DFT results

At the PBEsol level, orthorhombic intermetallic Co2Cu5 (Immm) (remark: without LO-TO splitting) shows an ω_max(Γ) of 269 cm^-1.
According to PBEsol, Ti6C3O2 (C2/m) (remark: without LO-TO splitting) has an ω_max(Γ) of 726 cm^-1.
According to PET-OMat-S (machine-learned potential), ScTiCo2 (P4/mmm) (remark: without LO-TO splitting) has an ω_max(Γ) of 305 cm^-1.
According to PBEsol, Zr3TiMo2N6 (C2/m) (remark: without LO-TO splitting) has an ω_max(Γ) of 587 cm^-1.
According to PBEsol, orthorhombic Fe11Si (iron silicide) (Cmmm) (remark: without LO-TO splitting) has an ω_max(Γ) of 362 cm^-1.
According to MACE-MPA-0 (machine-learned potential), orthorhombic Hf4CN (Cmmm) (remark: without LO-TO splitting) has an ω_max(Γ) of 483 cm^-1.
According to PBEsol, trigonal SnSi3C2Ge2 (P3m1) (remark: without LO-TO splitting) has an ω_max(Γ) of 719 cm^-1.
At the PBEsol level, monoclinic BiAlTe3 (bismuth aluminum telluride) (P21/m) (remark: without LO-TO splitting) shows an ω_max(Γ) of 381 cm^-1.
According to PBEsol, BaCuSn3 (I4mm) (remark: without LO-TO splitting) has an ω_max(Γ) of 177 cm^-1.
At the rVV10 level, monoclinic NbCr2Se6 (niobium chromium selenide) (C2/m) (remark: without LO-TO splitting) shows an ω_max(Γ) of 263 cm^-1.
At the PBEsol level, trigonal intermetallic Ir2Cu3Al3 (P3m1) (remark: without LO-TO splitting) shows an ω_max(Γ) of 400 cm^-1.
According to PBEsol, AgCu3Ni2Sn2 (R-3m) (remark: without LO-TO splitting) has an ω_max(Γ) of 217 cm^-1.